Q: What does DFT (PBEsol) give for Nb₆ON₅ [No. 139]?
A: The near-Fermi-level density of states (DOS, window half-width ≈ 0.4 eV) is 0.597 states/eV per atom and the maximum phonon frequency at Γ (simulation cell) is 666.0 cm-1.

Task: estimate the r2SCAN+SOC result for the (11-20) surface of Th2N2Se [P-3m1] (6.0 Å film).
Answer: ionization potential (IP) 3.94 eV

Task: estimate the PET-MAD-S 1.6 (machine-learned potential) result for Na₅H₄F [No. 12].
Answer: lowest zone-centre optic mode frequency (negative when imaginary) 123.2 cm-1

Q: What does DFT (PBEsol) give for Na_Sr in SnMg₄Sr₂Ge₃ [No. 21] (site fraction 1/6)?
A: The near-Fermi-level density of states (DOS, window half-width ≈ 0.4 eV) is 0.256 states/eV per atom.

Q: What does HSE06 hybrid DFT give for V_P× (next to 3 Ga and 1 In) in Ga₂InP₂Sb [No. 8] (36-atom simulation cell)?
A: The calculated largest energy gap near the Fermi level is 0.228 eV and the calculated E_gap (HOMO-LUMO) is 0.000 eV.

Task: estimate the mTASK result for CaIn6Ga [P4/mmm].
Answer: near-Fermi-level density of states (DOS, window half-width ≈ 0.4 eV) 0.365 states/eV per atom

Q: What does DFT-LDA give for a (100) thin film of AgPd₈ (t_film ≈ 8 Å, surface ∥ parent {110}_cubic, outermost Pd → Co)?
A: The calculated band gap E_g is 0.00 eV.

Q: What does mBEEF give for V_Rh× in Rh₄MgSr [No. 216] (relative to the pure elements, supercell of 24 atoms) (remark: doubtful: it includes the strain energy of another functional's geometry)?
A: The ΔE_f is 0.88 eV.

Task: estimate the PET-OMat-S (machine-learned potential) result for BaTeSe₂ [No. 15].
Answer: Voigt–Reuss–Hill shear modulus 9.65 GPa, isotropic Young's modulus in the Voigt–Reuss–Hill (VRH) scheme 24.64 GPa, Poisson's ratio from the Hill-averaged bulk and shear moduli 0.276, longitudinal sound velocity v_l (polycrystalline) 2.474 km/s, polycrystalline shear wave velocity 1.375 km/s and θ_D^el 140.2 K

Task: estimate the r2SCAN+D4 result for V_Cd× (site 1 of 2) in Cd₂MgS₃ [No. 156] (24-atom simulation cell).
Answer: total spin magnetic moment of the cell 2 Bohr magnetons and largest on-site spin moment 0.382 Bohr magnetons

Q: What does rMS-RPBEl give for Ga_Fe in Al₃Fe₂Si [No. 227] (site fraction 1/8) (remark: doubtful: the average over energy may be far from the value at the Fermi level itself, and can even change the other way)?
A: The near-Fermi-level density of states (DOS, window half-width ≈ 0.4 eV) is 0.501 states/eV per atom.

Task: estimate the r2SCAN meta-GGA result for V_Ag× (site 4 of 4) in InCuAg₄ [No. 156] (relative to the pure elements, supercell of 24 atoms).
Answer: ΔE_f 0.88 eV

Q: What does DFT-LDA give for the Ga₄InAs₂Sb₃ (112̄0) surface [No. 160] (8.5 Å thick layer)?
A: The ionization potential (IP) is 4.83 eV.

Q: What does r2SCAN+SOC give for the Cu₂Ag₅ (112̄0) surface [No. 166] (7.0 Å thick layer) (remark: doubtful)?
A: The near-Fermi-level density of states (DOS, window half-width ≈ 0.2 eV) is 0.323 states/eV per atom.

Q: What does r2SCAN+SOC give for a neutral Li interstitial in TiSi3TaC5 [P3m1] (40-atom cell)?
A: The near-Fermi-level density of states (DOS, window half-width ≈ 0.4 eV) is 0.179 states/eV per atom.

Q: What does vdW-DF-cx give for the CdTe (101) surface [No. 136] (11.9 Å thick layer)?
A: The ionization potential (IP) is 5.35 eV.
In the lab, CdTe (phase not stated) shows an ionisation energy of 5.78 eV (p-type, quoted as hole affinity).